Calculated properties

crystal  space group  system  functional  remark  result  experiment
hcp metallic lead (0001) surface  P6$_3$/mmc  8.8-Å-thick slab  DFT (PBEsol)  doubtful: it includes the strain energy of another functional's geometry  surface formation energy 0.47 J m⁻²  Pb (fcc, Fm-3m): mean surface energy 0.61 J/m² (best value, extrapolated to 0 K)
NaTaS$_2$O  P4/mmm  -  SevenNet-l3i5 (machine-learned potential)  doubtful: the cell and its end members may not have kept one structure  alloy formation enthalpy from the Pm$\bar{3}$m parent compounds NaTaO$_3$ and NaTaS$_3$ 8.813 meV/atom  -
α-SnO  P4/nmm  sheet, 2 layers  r2SCAN+rVV10  -  electron affinity 3.46 eV  SnO (P4/nmm): electron affinity 3.8 eV (printed film about 4 nm thick, UPS)
InVC$_2$ (11$\bar{2}$0) surface  R3m  10.2-Å-thick slab  DFT-LDA  -  E$_{vac}$ − E$_{VBM}$ 4.49 eV  -
ordered Sc$_{0.4}$In$_{0.2}$Al$_{0.2}$Ga$_{0.2}$N  Cm  -  PBE0  -  calculated E$_{gap}$ 3.69 eV  -
cubic lithium sulphide  -  Cl substituting for S (Cl$_\text{S}$), x_Cl = 5%  DFT (PBEsol)  doubtful  net spin magnetic moment per cell 0.112 μB; largest on-site spin moment 0.001 μB  -
ordered In$_{0.5}$Ga$_{0.5}$S$_{0.5}$Se$_{0.5}$  -  sheet  DFT (PBE)  doubtful  electron affinity 4.69 eV  -
ordered Ta$_{0.5}$Nb$_{0.5}$Te$_2$Se$_2$  P2  -  PBE+SOC  doubtful: it includes the strain energy of another functional's geometry  E$_{form}$ -0.39 eV atom⁻¹  -
AlNbN$_2$Br$_2$  Pm  -  vdW-DF-cx  -  calculated minimum direct energy gap 1.878 eV  -
Ta$_2$NbC$_3$  P$\bar{3}$m1  -  DFT-LDA  doubtful: it includes the strain energy of another functional's geometry  E$_{form}$ -0.72 eV atom⁻¹  -
In6TeSSe4  No. 8  -  SevenNet-l3i5+D3(BJ) (machine-learned potential)  -  bulk elastic modulus 26 GPa  -
sodium telluride (010) surface  Pnma  9.6-Å-thick slab  DFT (PBEsol)  doubtful: it includes the strain energy of another functional's geometry  surface formation energy 0.32 J m⁻²  -
ordered CdI$_{1.5}$Cl$_{0.5}$  R$\bar{3}$m  neutral Cd interstitial (Cd$_\text{i}$), 24-site supercell, all Δμ = 0 relative to the elemental phases  revTPSS  doubtful: it includes the strain energy of another functional's geometry  defect formation energy 1.77 eV  -
ordered In$_{0.5}$Ga$_{0.5}$N (110) surface  I$\bar{4}$2d  6.8-Å-thick slab  r2SCAN meta-GGA  -  E$_{vac}$ − E$_{VBM}$ 5.59 eV  -
ordered Mg$_{0.5}$Cd$_{0.5}$Se  P3m1  -  DFT-LDA  -  calculated widest gap in the density of states around E$_F$ 1.040 eV; calculated E$_{gap}$ (HOMO-LUMO) 1.040 eV  -
Na2AgIn3S6  C2/m  -  DFT (PBEsol)  -  average distance between Na and its 6 nearest neighbours 2.833 Å; average distance between Ag and its 6 nearest neighbours 2.770 Å  -